Q: What does PBEsol on HSE06 geometries give for interstitial N in wurtzite AlN (P63mc) (charge +1, spin 1, about Cs symmetry) (remark: such values missed their lab check; not corrected for spin contamination; values under 150 MHz may be the supercell's)?
A: The zero-field splitting D (spin-spin part only) is 16235 MHz and the size of the zero-field splitting E (spin-spin part only) is 8 MHz.

Q: What does HSE06 give for nickel incorporated on the hafnium sublattice (NiHf) in monoclinic hafnium dioxide (P2_1/c) (total magnetic moment 2 μB for q = 0 and 1 μB for q = -1) (remark: the spin is unsure; such energies were too low in their lab check)?
A: The vertical emission energy if radiative (electron capture at charge 0) is 3.40 eV.

Q: What does r²SCAN+rVV10 give for the reaction [C2H3O2]* + RuCpEt(CO)2 → [C2H3O2]Ru(C5H5)Et(CO)* + CO (RuCpEt(CO)2 = dicarbonyl(cyclopentadienyl)(ethyl)ruthenium) at a full inhibitor layer of acetic acid (bound by AcOH → C2H3O2* + ½ H2; 7.6 per nm²) on bare Ru(0001) (1.57 nm² cell) (remark: not checked against measurements; a higher saddle may lie on the way; an unconfirmed saddle)?
A: The transition-state energy (relative to the separated reactants) is 2.66 eV and the activation barrier (from the adsorbed state) is 3.15 eV.

Task: estimate the r²SCAN on r²SCAN+rVV10 geometries result for 2H-MoSe2 (P63/mmc) with As on 2.08% of the Se sites (6.7×10²⁰ cm⁻³) (bulk layered crystal, periodic array of neutral dopants, at the undoped r2SCAN+rVV10 lattice, no spin-orbit coupling) (remark: the same calculation in HSE06 missed its lab check).
Answer: theoretical change in the band gap (undoped host with as many holes in jellium) 0.009 eV

Task: estimate the harmonic transition-state theory on rev-vdW-DF2 result for the reaction SiBrI2* → SiBrI* + I* on Si-terminated TaSi2(10-12) (remark: this method missed its lab check on barriers; the surface itself rearranges).
Answer: log10 of the backward rate constant in s⁻¹ (300 °C, per site at unit coverages) 8.3

Q: What does r²SCAN+rVV10 give for the reaction GeH3C4H9(g) → GeH2C4H9* + H* (dissociative adsorption) at two neighbouring rebonded atoms at a step's foot (bare Si and bare Si) on otherwise H-covered Si(001)-2×1 with rebonded SB steps (4.73 nm² cell) (remark: this method missed its lab check on barriers; the saddle may be that of another motion)?
A: The activation barrier (from the adsorbed state) is 0.15 eV, the transition-state energy (relative to the separated reactants) is -0.45 eV, the reverse barrier is 2.36 eV and the overall barrier (largest rise from any state to a later one) is 0.15 eV.

Task: estimate the DD-r²SCAN result for a vacancy of Ga next to a vacancy of O in InGaZnO4 (P2/m) (with its cations ordered, on the O site with 2 Ga + 2 Zn neighbours at a mean 1.99 Å, net spin 1 μB at charge +2 and 2 μB at charge +1, in a metastable form at charge +2) (remark: may be a broken-symmetry spin state; one charge is never the lowest (negative U); such values missed their lab check).
Answer: emission width at 0 K (electron capture at charge +2) 0.49 eV

Q: What does ωB97M-V//r²SCAN+rVV10 give for tetrakis(dimethylamido)hafnium adsorbed on a full inhibitor layer of bis(dimethylamino)dimethylsilane (bound by SiMe2(NMe2)2 + H* → SiC4H12N* + C2H7N; 2.0 per nm²) on β-Si3N4(0001) slab carrying 6.0 OH and 6.0 NH surface groups per nm² (1.50 nm² surface unit cell) (remark: not checked against measurements; the slab has a lower form)?
A: The molecular adsorption energy (negative if bound) is -0.64 eV.

Q: What does ωB97M-V//r²SCAN+rVV10 give for the reaction Ga(CH3)3(g) + H* → Ga(CH3)2* + CH4(g) (exchange with a surface group; the molecule's C atom bonds to the surface group's H atom, and the rest of the molecule stays on the surface) at a surface P atom on H-covered InP(001)-2×2 (one H on each dimer, 1.39 nm² cell) (remark: not checked against measurements)?
A: The adsorption energy before reaction (negative if bound) is -0.96 eV, the reaction energy (from the separated reactants to the separated products) is -0.99 eV, the reaction energy (from the separated reactants to the adsorbed products, before desorption) is -1.20 eV and the desorption energy of the gaseous product is 0.22 eV.

Q: What does transition-state theory on r²SCAN+rVV10 give for the reaction CH3* + H* → CH2* + H2(g) (elimination from an adsorbed fragment; the group's H leaves with the other site's H, and its C atom bonds to that site) at two neighbouring top atoms (Si-CH3 and Si-H) on otherwise H-passivated 4H-SiC (0001) surface (0.98 nm² surface cell) (remark: not checked against measurements)?
A: The log10 of the rate constant of crossing the barrier in s⁻¹ (1100 °C) is -0.5, the log10 of the rate constant of crossing the barrier in s⁻¹ (1350 °C) is 1.7 and the log10 of the rate constant of crossing the barrier in s⁻¹ (1600 °C) is 3.2.

Q: What does ωB97M-V/SMD//B3LYP-D4 give for the sixth transition state in the aqueous cleavage of the Si-N bond of Si(NH2)3-NHSiH3 (a cluster model of silicon nitride) by acid hydrolysis with H3O⁺ (3 further explicit waters, etchant at 1 mol/L, associative path; at this point: H transfer)?
A: The Si-N Wiberg bond order (bond to the leaving group) is 0.42, the intrinsic atomic orbital charge on the central Si is 1.74 e and the intrinsic atomic orbital charge on the leaving N is -0.92 e.

Q: What does transition-state theory on HSE06-D3(BJ)//r²SCAN+rVV10 give for MoO2Cl2 adsorbed on a full inhibitor layer of trimethoxy(propyl)silane (bound by Si(nPr)(OMe)3 + H* → SiC5H13O2* + CH4O; 1.6 per nm²) on amorphous Ta2O5 with 4.7 OH per nm² (1.27 nm² cell, gas at 10 Pa) (remark: not checked against measurements; one patch of a glass that a learned potential made; the slab has a lower form; with estimated vibrations)?
A: The log10 of the equilibrium fractional coverage by the intact molecule, ignoring reactions (400 °C) is -5.9.